{"compound": "orthorhombic magnesium metasilicate perovskite", "method": "r2SCAN", "minimum Si–O interatomic distance [Å]": 1.78, "minimum Mg–O interatomic distance [Å]": 2.02}